At the transition-state theory on HSE06-D3(BJ)//r²SCAN+rVV10 level, H2 adsorbed on a full inhibitor layer of acetic acid (bound by AcOH + OH* → C2H3O2* + H2O; 4.5 per nm²) on hydroxylated monoclinic ZrO2(-111) with 4.5 bridging OH nm⁻² (lateral cell area 1.33 nm², under 10 Pa of gas) (remark: r2SCAN+rVV10 missed its lab check on layers' densities and losses) shows a log10 of the equilibrium fractional coverage by the intact molecule, ignoring reactions (250 °C) of -7.5.
At the r²SCAN+rVV10 level, benzotriazole adsorbed on bare Ru(0001) (coverage 0.99 per nm², intact) shows a shortest bond from adsorbate N to surface Ru of 2.11 Å, a shortest bond from adsorbate C to surface Ru of 2.19 Å, a largest change in N-N bond length on adsorption of 0.139 Å, a largest change in C-C bond length on adsorption of 0.090 Å and a largest change in C-N bond length on adsorption of 0.064 Å.
At the r²SCAN level, a self-supporting film (orientation (0001), thickness 3.02 nm) of molybdenum phosphide (MoP) (space group P-6m2) (19-atomic-layer slab, Mo termination on both surfaces, 300 K, current ∥ [11-20], atomic-sphere projection) shows a share of the ballistic conductance (layer 7 from the top, Mo) of 8.2 %, a share of the ballistic conductance (layer 8 from the top, P) of 0.5 %, a share of the ballistic conductance (layer 9 from the top, Mo) of 7.9 % and a share of the ballistic conductance (layer 10 from the top, P) of 0.5 %.
At the r²SCAN+rVV10 level, anatase TiO2 with 2 Sn for Ti in 8 formula units (one quasi-random cell, stress-free, space group C2/m) (remark: not checked against measurements) shows an effective coordination number of Sn of 6, a largest displacement of Sn from its ideal site of 0.04 Å and a largest displacement of O from its ideal site of 0.13 Å.
According to transition-state theory on HSE06-D3(BJ)//r²SCAN+rVV10 with a ωB97M-V cluster correction, the reaction SiH3Cl(g) → SiH3* + Cl* (dissociative adsorption) at two bonded surface atoms (bare Ge and bare Ge) on otherwise H-terminated Ge(110) (periodic surface cell, 1.36 nm²) (remark: r2SCAN+rVV10 missed its lab check on barriers) has a log10 of the rate of crossing the barrier in s⁻¹ (from the gas at 1 Torr, per free site, 300 °C) of 0.1, a log10 of the rate of crossing the barrier in s⁻¹ (from the gas at 1 Torr, per free site, 400 °C) of 0.3, a log10 of the rate of crossing the barrier in s⁻¹ (from the gas at 1 Torr, per free site, 500 °C) of 0.6, a log10 of the rate constant of crossing the barrier in s⁻¹ (from the adsorbed state, 300 °C) of 6.4, a log10 of the rate constant of crossing the barrier in s⁻¹ (from the adsorbed state, 400 °C) of 7.2 and a log10 of the rate constant of crossing the barrier in s⁻¹ (from the adsorbed state, 500 °C) of 7.7.
According to ωB97M-V//ωB97X-D3(BJ), the gas-phase dissociation Ir(SiH3)(CO)3⁻ → Ir(SiH3)(CO)2⁻ + CO (remark: not checked against measurements) has a dissociation energy at 0 K of 1.78 eV.
At the GGA-PBEsol level, TaNiTe2 (space group Pmna) (r2SCAN structure, axes c < b < a) (remark: without dispersion, so weakly bound layers or chains may lie too far apart) shows a product ρλ of resistivity and mean free path (constant mean free path, along a) of 71.6 ×10⁻¹⁶ Ω m², a product ρλ of resistivity and mean free path (constant mean free path, along b) of 104 ×10⁻¹⁶ Ω m², a product ρλ of resistivity and mean free path (constant mean free path, along c) of 17.1 ×10⁻¹⁶ Ω m² and a product ρλ of resistivity and mean free path (constant mean free path, from the conductivity's mean over directions) of 36.6 ×10⁻¹⁶ Ω m².
According to binary-encounter-Bethe (BEB) theory on Hartree-Fock orbitals with an ωB97M-V threshold, gaseous BMe2(OSiMe3) (name: dimethyl(trimethylsiloxy)borane) (remark: not checked against measurements) has a total electron-impact ionization cross section at 10 eV of 0.0240 Å², a total electron-impact ionization cross section at 12 eV of 0.320 Å², a total electron-impact ionization cross section at 15 eV of 1.55 Å², a total electron-impact ionization cross section at 20 eV of 6.22 Å², a total electron-impact ionization cross section at 30 eV of 13.1 Å² and a total electron-impact ionization cross section at 50 eV of 19.0 Å².
At the LAK on r²SCAN geometries level, an O atom (bonded to 3 In; to 4 In without the defect; 2.57 Å from the defect) at an O vacancy holding two H (charge +2; as one H on metal and a hydroxyl; the missing O was bonded to 3 In; nearest metals In at 1.8 Å, In at 2.5 Å, In at 2.7 Å, Zn at 3.3 Å and In at 3.5 Å) in a-InGaZnO (In:Ga:Zn = 3:1:1) (remark: such values missed their lab check; a learned potential made the glass) shows a quadrupole coupling C_Q of ¹⁷O of 2.76 MHz.
At the rev-vdW-DF2 level, WOI4(a) → WI4(a) + O(a) on the Si-terminated (112) face of the tetragonal polymorph of WSi2 (remark: this method missed its lab check; the surface itself rearranges; only an estimate, as no saddle converged) shows an activation barrier from the adsorbed reactant of 0.82 eV and an energy of the transition state relative to the gas-phase reactant of -2.85 eV.
At the RPBE//r²SCAN+rVV10 level, the etch step *NbOCl + *Cl → NbOCl2(g) (the Nb is an adatom, and takes Cl from the terrace) on Nb(110) at a terrace loading of 0.8 Cl/nm² (1.23 nm^2 surface supercell) (remark: not checked against measurements) shows a reaction energy (to the adsorbed products, before desorption) of 0.33 eV.
According to LAK, PdTe2 (space group P-3m1) (r2SCAN structure) (remark: without dispersion, so weakly bound layers or chains may lie too far apart) has a ballistic conductance per area (across the (0001) plane) of 0.531 ×10¹⁵ S/m², a ballistic conductance per area (across the (10-10) plane) of 0.551 ×10¹⁵ S/m², a ballistic conductance per area (across the (11-20) plane) of 0.556 ×10¹⁵ S/m² and a ballistic conductance per area (across the (10-11) plane) of 0.539 ×10¹⁵ S/m².
According to r²SCAN, a Ga atom (bonded to 4 O; 3.56 Å from the defect) at interstitial H (charge -1; as a hydroxyl; nearest metals Zn at 2.5 Å, Ga at 2.5 Å, Ga at 2.6 Å, Ga at 2.8 Å and Ga at 3.2 Å) in amorphous In-Ga-Zn oxide (In:Ga:Zn = 2:3:1) (remark: such values missed their lab check; a learned potential made the glass; metals trap two of the electrons, and in HSE06 such forms are almost never as stable as charge +1) has a quadrupole coupling C_Q of ⁷¹Ga of 6.4 MHz and a field-gradient asymmetry η of 0.60.
According to BEEF-vdW on rescaled rev-vdW-DF2 geometries, a single Sb dopant replacing a host atom 3.7 Å under the Rh(100) surface (remark: the same calculation in rev-vdW-DF2 missed its lab check on pure metals) has a substitution energy (Sb taken from gaseous SbH3 minus 3/2 H2, Rh returned to solid Rh) of -1.76 eV.
According to TASK on r²SCAN geometries, SiGe (F-43m) at 6.25% N occupancy of the Ge site (1.5×10²¹ N atoms per cm³) (ordered alloy at its undoped r2SCAN lattice constants, regularly spaced neutral dopants with local 3m symmetry, without spin-orbit effects) (remark: not checked against measurements; another form is close in energy, and other methods may prefer it) has a magnetic moment per dopant of 1 μB, a magnetic moment on N of 0.06 μB and a magnetic moment on N's neighbors of 0.29 μB.
At the HSE level, Pca2₁ ZrO2 with 12.5% Cr on cation sites, compensated by vacancies on 3.12% of O sites (fully relaxed, one Zr28Cr4O62 special quasirandom structure (SQS), single-domain, x_1 along the long axis and x_3 along P, with P referenced to fluorite) (remark: not checked against measurements) shows an elastic constant C11 of 325 GPa, an elastic constant C22 of 371 GPa, an elastic constant C33 of 380 GPa, an elastic constant C23 of 131 GPa, an elastic constant C13 of 101 GPa and an elastic constant C12 of 131 GPa.
At the B2GP-PLYP-D3(BJ)//ωB97X-D3(BJ) level, the gas-phase ion-pair formation e⁻ + SnMe3(NC4H8) → SnMe3⁻ + NC4H8⁺ (rearranged) + e⁻ (ligand: pyrrolidino) (remark: not checked against measurements) shows a thermochemical threshold energy at 0 K of 6.37 eV.
According to r²SCAN + T-matrix and Boltzmann transport, Zn on Si's site in 4H-SiC (space group P63mc) (4H polytype, hexagonal (h) Si site, neutral, 2 unpaired electrons, 1e20 defects/cm³) (remark: this method missed its lab check; leaves out scattering by the defect's spin or reorientation; rough, as its electronic state depends on the k-points) has a mean phonon-defect scattering rate (2 THz) of 0.57 ns⁻¹, a mean phonon-defect scattering rate (3 THz) of 4.3 ns⁻¹, a mean phonon-defect scattering rate (4 THz) of 42 ns⁻¹, a mean phonon-defect scattering rate (6 THz) of 150 ns⁻¹, a mean phonon-defect scattering rate (8 THz) of 92 ns⁻¹ and a mean phonon-defect scattering rate (12 THz) of 130 ns⁻¹.
At the HISS level, an oxygen divacancy in beta-gallium oxide (3-fold Ga-coordinated O site (mean distance 1.91 Å) and 4-fold Ga-coordinated O site (mean distance 2.01 Å), total magnetic moment 1 μB for q = +3 and 0 μB for q = +2, metastable configuration for q = +2) (remark: one charge is never the lowest (negative U); the pair isn't bound at some charges; the host also self-traps holes; such values missed their lab check) shows a vertical emission energy if radiative (hole capture at charge +2) of 0.94 eV and a vertical photoionization energy (hole release from charge +3) of 3.99 eV.
According to DD-PBE0 on HSE06 geometries, interstitial H neighboring interstitial Fe in silicon-I (charge 0, spin 3/2, about Cs symmetry, nucleus: Si with 4 Si at 2.36 to 2.39 Å, 2.94 Å from the atom with the most spin) has a net spin on the atom (in its Voronoi cell) of -0.001 electrons.
At the ωB97M-V//ωB97X-D3(BJ) level, the gas-phase dissociation MoO(acac)⁻ → MoO + acac⁻ (acac: acetylacetonato) (remark: not checked against measurements; spin-contaminated) shows a dissociation energy at 0 K of 3.36 eV.
At the r²SCAN level, W on Ir's site in Ir (space group Fm-3m) shows a Bader charge of W of 1.37 e, a magnetic moment of W of 0.0 μB, a relaxation volume of 1.3 Å³ and a shortest W-Ir distance of 2.70 Å.
According to r²SCAN, an O atom (bonded to 1 In and 2 Ga; 2.97 Å from the defect) at an O vacancy holding two H (charge +2; as one H on metal and a hydroxyl; the missing O was bonded to 1 In and 2 Ga; nearest metals Ga at 1.7 Å, In at 2.2 Å, Ga at 2.5 Å, Zn at 3.0 Å and Ga at 3.5 Å) in low-density a-InGaZnO4 (ρ = 5.53 g/cm³) (remark: not checked against measurements; a learned potential made the glass; without the cell's charged background, about 0.2 eV higher per unit of positive charge; with the core hole its sign may differ) has an initial-state O 1s binding-energy shift (relative to its element's mean in the defect-free film) of 0.12 eV and an initial-state O 1s binding-energy shift (relative to the same atom without the defect) of 0.05 eV.
According to scalar-relativistic MP2, an isolated pair of neutral He and La atoms (lowest electronic state found, relative to the separate atoms) (remark: not checked against measurements) has an interaction energy (0.1 Å apart) of 7567.8 eV, an interaction energy (0.125 Å apart) of 5247.5 eV, an interaction energy (0.15 Å apart) of 3847.7 eV, an interaction energy (0.2 Å apart) of 2284.4 eV, an interaction energy (0.25 Å apart) of 1449.9 eV and an interaction energy (0.3 Å apart) of 964.9 eV.
According to ωB97M-V//ωB97X-D3(BJ), the gas-phase dissociative electron attachment e⁻ + TeCl(OMe) → TeCl⁻ + OCH3 (remark: not checked against measurements) has a thermochemical threshold energy at 0 K of -0.17 eV.
According to transition-state theory on r²SCAN+rVV10, the reaction [C5HF6O2]* + Ru(EtCp)2 → EtCp* + [C5HF6O2]Ru(EtCp)* (Ru(EtCp)2 = bis(ethylcyclopentadienyl)ruthenium) at a full inhibitor layer of hexafluoroacetylacetone (enol) (bound by Hhfac → C5HO2F6* + ½ H2; 2.7 per nm²) on clean (111) surface of copper (lateral cell area 1.48 nm², under 10 Pa of gas) (remark: not checked against measurements; from a constrained structure, not a true saddle; the final products' energy is unknown; with estimated vibrations) has a log10 of the net rate per site in s⁻¹, ignoring competing reactions (150 °C) of -41.1, a log10 of the net rate per site in s⁻¹, ignoring competing reactions (250 °C) of -33.3 and a log10 of the net rate per site in s⁻¹, ignoring competing reactions (350 °C) of -28.0.
At the rev-vdW-DF2 level, Mo on Te's site beside a vacancy of Te in the same plane in free-standing monolayer 2H-MoTe2 (remark: such values missed their lab check) shows a transition level above valence band (+2/+1) of -0.43 eV, a transition level below conduction band (+2/+1) of 1.54 eV, a transition level relative to the vacuum level (+2/+1) of -5.51 eV, a transition level above valence band (-1/-2) of 1.43 eV, a transition level below conduction band (-1/-2) of -0.32 eV and a transition level relative to the vacuum level (-1/-2) of -3.65 eV.
According to r²SCAN+rVV10, the reaction O-H* + MoCl5 → O-MoCl4* + HCl at a full inhibitor layer of butanoic acid (bound by nPrCOOH + OH* → C4H7O2* + H2O; 4.5 per nm²), less one molecule per cell, on amorphous Al2O3 with 7.2×10¹⁴ OH/cm² (simulation cell cross-section 1.11 nm²) (remark: an unconfirmed saddle; one patch of a glass that a learned potential made; the reference layer relaxed to a lower form; the slab has a lower form) has a Bader charge of the reacting O atom at the transition state of -1.07 e, a Bader charge of the reacting H atom at the transition state of 0.52 e, a Bader charge of the reacting Mo atom at the transition state of 2.20 e and a Bader charge of the reacting Cl atom at the transition state of -0.50 e.
At the r²SCAN+rVV10 level, an Al atom (in AlClH2N; bonded to N and Cl, and to 3 N of the surface) of the adsorbed product of the step N-AlMeCl* + NH3 → N-AlCl(NH2)* + CH4 (earlier: AlMe2Cl monomer binds at N-H and loses Me as CH4) on β-Si3N4(0001) with 6.0 NH2 and 6.0 NH per nm² (coverage 0.67 per nm²) (remark: the product may have lower forms) shows a bond length Al-N of 1.82 Å, a bond length Al-Cl of 2.23 Å, a shortest bond length Al-N (to the surface) of 1.86 Å, a longest bond length Al-N (to the surface) of 2.21 Å and a height above the adsorbate-free surface's top heavy atom of 0.1 Å.
According to optB86b-vdW, a bilayer of WSSe (S-W-Se from the bottom) on MoSSe (S-Mo-Se from the bottom) in AbA AbA stacking (stacking sequence read from the bottom up, capital letters denote anions, lattice-matched by strain) (remark: not checked against measurements) has an electrostatic potential step (vacuum above minus below) of 1438.1 mV.
At the PBEsol on HSE06 geometries level, a substitutional Cr impurity at the Si site in low quartz (silica) (charge 0, spin 1, about C2 symmetry, nucleus: Si with 4 O at 1.61 to 1.62 Å, 3.13 Å from the atom with the most spin, mean of 2 alike, the lower in isotropic coupling's size of 2 such) (remark: the isotropic part lacks core polarization) shows an isotropic ²⁹Si hyperfine coupling a of -6.76 MHz and an axial ²⁹Si hyperfine coupling b (A∥ = a + 2b) of -0.85 MHz.
According to HSE, an Y vacancy in C-type yttrium oxide (charge +2, spin 3/2, on the Y site with 6 O at a mean 2.28 Å, about C2 symmetry, nucleus: O with 1 O at 1.32 Å and 2 Y at 2.57 to 2.62 Å, 3.67 Å from the atom with the most spin, mean of 2 alike) (remark: the state is in doubt; the ground state is unsure) has a principal ¹⁷O hyperfine value (smallest in size) of 12.0 MHz, a principal ¹⁷O hyperfine value (middle in size) of 13.3 MHz, a principal ¹⁷O hyperfine value (largest in size) of -71.6 MHz and a core-polarization part of the isotropic ¹⁷O hyperfine coupling of 23.1 MHz.